DFT results

r²SCAN gives LiTcO4 (space group P2/c) (no spin) a ρ of 4.25 g/cm3 and an E_coh of 4.90 eV/atom.
r²SCAN gives Ba1 F2 O5 Ru2 (space group C2) a ρ of 5.51 g/cm3 and an E_coh of 4.87 eV/atom.
r2SCAN+rVV10 gives H1 La1 Se1 (space group P6_3/mmc) a ρ of 6.19 g/cm3, an E_compound − E_competing phases of -109 meV/atom and an E_coh of 4.87 eV/atom.
PBE gives La2 Zn7 (space group Cmcm) a ρ of 6.88 g/cm3, an E_compound − E_competing phases of 54 meV/atom, an E_coh of 2.09 eV/atom and a total DOS at the Fermi energy of 0.48 per eV per atom.
r²SCAN gives Ca1 Mg5 P4 (space group P-3m1) a ρ of 2.31 g/cm3, an E_compound − E_competing phases of 21 meV/atom and an E_coh of 3.38 eV/atom.
r²SCAN gives Fe1 Ni4 Y1 (space group P-6m2) a ρ of 7.69 g/cm3, an E_compound − E_competing phases of 56 meV/atom, an E_coh of 4.79 eV/atom and a total DOS at the Fermi energy of 0.72 per eV per atom.
r²SCAN predicts that N1 Sb2 Ti4 (space group I4/mmm) has a ρ of 6.15 g/cm3, an E_compound − E_competing phases of 59 meV/atom, an E_coh of 5.00 eV/atom and a total DOS at the Fermi energy of 0.43 per eV per atom.
r²SCAN predicts that PbGeO4 (space group Cmmm) has a ρ of 8.21 g/cm3, an E_compound − E_competing phases of 121 meV/atom and an E_coh of 4.30 eV/atom.
r²SCAN gives N3 Nb8 Zr4 (space group P4/mmm) a ρ of 7.93 g/cm3, an E_compound − E_competing phases of 53 meV/atom, an E_coh of 6.64 eV/atom and a total DOS at the Fermi energy of 0.95 per eV per atom.
r²SCAN predicts that Ni5Be4B (space group P4/mmm) has a ρ of 6.65 g/cm3, an E_compound − E_competing phases of 50 meV/atom, an E_coh of 4.83 eV/atom and a total DOS at the Fermi energy of 0.37 per eV per atom.
r²SCAN predicts that γ-Fe2WO6 has a ρ of 6.89 g/cm3, an E_compound − E_competing phases of 23 meV/atom and an E_coh of 5.76 eV/atom.
r2SCAN+rVV10 gives Nb2CCl2 MXene (space group P-3m1) a ρ of 5.24 g/cm3, an E_compound − E_competing phases of -20 meV/atom, an E_coh of 6.03 eV/atom and a total DOS at the Fermi energy of 0.31 per eV per atom.